At the DFT-r2SCAN level, Sr$_2$Ir$_3$Zn [No. 194] (remark: the magnetic order is undecided) shows a net spin moment of 0.18 μB/atom.